DFT results

r2SCAN+rVV10 gives Cr4AgZnTe2Se6 in R3m (remark: doubtful: it includes the strain energy of another functional's geometry) an energy relative to the composition-weighted average of Cr₄AgZnTe₈ and Cr₄AgZnSe₈ in their F-43m forms of 15.42 meV per atom.